crystal & symmetry & case & functional & remark & quadrupole coupling constant e²qQ/h for ⁵¹V [MHz] \\
\hline
tetragonal SrTiO3 & I4/mcm & vanadium (V, which isn't a vacancy) on Ti's site, charge -1, spin 1, about C1 symmetry, nucleus: V with 6 O at 1.96 to 2.03 Å, part of the defect and with the most spin & DD-PBE0 on HSE06 geometries & not checked against measurements; some of the distortion may be the host's own & 7.41 \\
4H-SiC & - & F-for-C substitution adjacent to a vanadium-for-Si substitution, 4H polytype, charge +2, spin 1, on the hexagonal site of C and the quasi-cubic site of Si, about C1 symmetry, nucleus: V with 3 C at 1.99 to 2.03 Å and 1 F at 2.06 Å, part of the defect and with the most spin & r2SCAN on HSE06 geometries & not checked against measurements & -5.82 \\
HfSiO4 & I41/amd & vanadium (V, which isn't a vacancy) on Hf's site, charge -2, spin 3/2, about C2v symmetry, nucleus: V with 6 O at 2.12 to 2.22 Å, part of the defect and with the most spin & PBEsol on HSE06 geometries & not checked against measurements & 2.70 \\
beta-Ga$_{2}$O$_{3}$ & - & vanadium-for-Ga substitution, charge +1, spin 1/2, on the Ga site with 6 O at a mean 2.00 Å, about Cs symmetry, nucleus: V with 6 O at 1.87 to 2.07 Å, part of the defect and with the most spin & r2SCAN on HSE06 geometries & not checked against measurements & -6.58 \\
BN & F-43m & vanadium (V, which isn't a vacancy) on B's site, charge +1, spin 1/2, about D2d symmetry, nucleus: V with 4 N at 1.79 Å, part of the defect and with the most spin & r2SCAN on HSE06 geometries & not checked against measurements & -6.99 \\
beta-Si3N4 & P63/m & vanadium (V, which isn't a vacancy) on Si's site, charge -2, spin 3/2, about Cs symmetry, nucleus: V with 4 N at 1.98 to 2.00 Å, part of the defect and with the most spin & PBEsol on HSE06 geometries & not checked against measurements & 8.91 \\
alpha-Al$_{2}$O$_{3}$ & R$\bar{3}$c & vanadium-for-Al substitution, charge +1, spin 1/2, about C1 symmetry, nucleus: V with 6 O at 1.80 to 2.00 Å, part of the defect and with the most spin & PBEsol on HSE06 geometries & not checked against measurements & -7.96 \\
monoclinic HfO2 & P21/c & vanadium (V, which isn't a vacancy) on Hf's site, charge -2, spin 3/2, about C1 symmetry, nucleus: V with 6 O at 2.04 to 2.29 Å, part of the defect and with the most spin & DD-PBE0 on HSE06 geometries & not checked against measurements & 0.82 \\